Q: What does r2SCAN meta-GGA give for orthorhombic PuCe<sub>2</sub>N<sub>4</sub> [#55]?
A: The μ<sub>0M</sub> is 0.44 T.

Q: What does r2SCAN meta-GGA give for Ta3Ru4Zn [Pmmm]?
A: The μ<sub>0M</sub> is 0.014 T and the P(E<sub>F</sub>) is 7 %.

Q: What does r2SCAN meta-GGA give for CoPt2 [I4/mmm]?
A: The μ<sub>0M</sub> is 0.76 T and the P(E<sub>F</sub>) is -45 %.

Task: estimate the r2SCAN+U result for rhombohedral Pu<sub>3</sub>NaCs<sub>2</sub>O<sub>12</sub> [#166].
Answer: μ<sub>0M</sub> 0.036 T

Task: estimate the r2SCAN+rVV10 result for monoclinic CrNa<sub>2</sub>SbTe<sub>4</sub> [#10].
Answer: μ<sub>0M</sub> 0.15 T

Q: What does r2SCAN meta-GGA give for tetragonal PuPa<sub>2</sub>SrO<sub>8</sub> [#119]?
A: The μ<sub>0M</sub> is 0.29 T.

Task: estimate the r2SCAN+rVV10 result for monoclinic Cu<sub>2</sub>NaK<sub>2</sub>Br<sub>6</sub> [#12].
Answer: μ<sub>0M</sub> 0.035 T and P(E<sub>F</sub>) -100 %

Task: estimate the r2SCAN+U result for triclinic NaMnS<sub>2</sub>O<sub>8</sub> [#2].
Answer: μ<sub>0M</sub> 0.32 T